Calculated properties

crystal, system, functional, remark, kinematic minimum of the He ion energy for producing the threshold recoil [eV], kinematic minimum of the Ne ion energy for producing the threshold recoil [eV], kinematic minimum of the Ar ion energy for producing the threshold recoil [eV], kinematic minimum of the Kr ion energy for producing the threshold recoil [eV], kinematic minimum of the Xe ion energy for producing the threshold recoil [eV], minimum incident electron energy to transfer the threshold recoil energy [keV]
"bare Si0.5Ge0.5(100), with buckled dimers (p(2×2))", "recoil ejection of Ge from the surface, kick along the outward normal to the Ge atom, which has 3 Ge-Ge and 1 Ge-Si bonds to the surface and lies 1.50 Å below the highest atom, 1.22 nm² cell at 0 K", r2SCAN molecular dynamics, "not checked against measurements; it probably has to squeeze past another atom; from the kinematics of one elastic head-on hit from behind, so not a sputtering threshold", 47.0, 13.7, 10.2, 9.35, 10.1, 248
pristine Si(100) in the p(2×2) buckled-dimer reconstruction after an uptake of 3.4 HF nm⁻², "recoil ejection of H from the surface, H knocked outward at 0° to the surface normal, starting 0.08 Å below the highest atom, 1 H-Si bond to the substrate, 1.18 nm² supercell at 0 K", r2SCAN molecular dynamics, "this method missed its lab check on differences between elements' cohesive energies; from the kinematics of one elastic head-on hit from behind, so not a sputtering threshold", 5.60, 19.9, 37.5, 76.7, 119, 1.65
bare bixbyite In2O3(111), "recoil ejection of O from the surface, kick 25° from the outward normal at a random open azimuth to the O atom, which has 3 O-In bonds to the surface and is outermost, 1.78 nm² cell at 0 K", r2SCAN molecular dynamics, "not checked against measurements; not converged with the k-mesh; from the kinematics of one elastic head-on hit from behind, so not a sputtering threshold", 10.7, 6.92, 8.36, 12.7, 17.6, 47.6
"(2×1) O overlayer of 0.5 ML coverage on W(110), O in threefold hollows", "recoil ejection of W from the surface, kick along the outward normal to W, 10 W-W and 2 W-O bonds to the surface, 1.14 Å below the highest atom, 1.13 nm² cell at 0 K", r2SCAN molecular dynamics, "this method missed its lab check on differences between elements' cohesive energies; the free atom's calculated spin isn't the real one's; it probably has to squeeze past another atom; from the kinematics of one elastic head-on hit from behind, so not a sputtering threshold", 166, 38.9, 23.6, 16.1, 14.3, 692
clean Cu(110) + 2.8 Br/nm², "recoil ejection of Br from the surface, outermost Br atom with 2 Br-Cu bonds to the surface, recoil along the outward surface normal, 0.72 nm² cell, 0 K", r2SCAN molecular dynamics, "this method missed its lab check on differences between elements' cohesive energies; from the kinematics of one elastic head-on hit from behind, so not a sputtering threshold", 20.8, 5.88, 4.26, 3.79, 4.02, 123
siloxane-reconstructed bare α-quartz SiO₂(0001) after addition of HCl at 0.7 nm⁻², "recoil ejection of Cl from the surface, chlorine at the very top of the slab, attached through 1 Cl–Si bond, recoiling perpendicularly outward, 0 K, 1.44 nm² cell", r2SCAN molecular dynamics, "not checked against measurements; from the kinematics of one elastic head-on hit from behind, so not a sputtering threshold", 16.4, 6.47, 6.01, 7.16, 8.94, 89.0
clean wurtzite ZnO(101̄0) surface, "recoil ejection of Zn from the surface, zinc at a depth of 0.34 Å from the slab's highest atom, attached through 3 Zn–O bonds, recoiling perpendicularly outward, 0 K, 1.34 nm² cell", r2SCAN molecular dynamics, "not checked against measurements; from the kinematics of one elastic head-on hit from behind, so not a sputtering threshold", 44.1, 13.3, 10.2, 9.74, 10.8, 233